First-principles data

orthorhombic Ru$_2$AuAl$_3$ (space group Cmmm) by LAK -> mean density of states in a window of roughly ±0.2 eV centred on E$_F$ 0.172 states/eV per atom
Ti4PdAg (space group Cmmm) by HISS+SOC -> mean density of states in a window of roughly ±0.2 eV centred on E$_F$ 0.382 states/eV per atom